Calculated properties

* interstitial H near the interface of Al2O3 on GaN(0001), 0.6 Å into the amorphous Al2O3 from interface 1, the Ga face, (0001), of GaN against Al2O3, bonded to 1 O at charge +1, bonded to 1 Al at charge -1: hybrid DFT (HSE06) (remark: one site in one model; its depth differs with its charge; this method missed its lab check) transition level above valence band of GaN (+1/-1) 2.99 eV, transition level below conduction band of GaN (+1/-1) 0.22 eV, transition level above valence band of amorphous Al2O3 (+1/-1) 3.49 eV, transition level below conduction band of amorphous Al2O3 (+1/-1) 1.95 eV